DFT results

With PBEsol, we obtain for the (1 1 0) surface of half-Heusler PdMgSb (11.1 Å thick film) a work function Φ of 4.4 eV.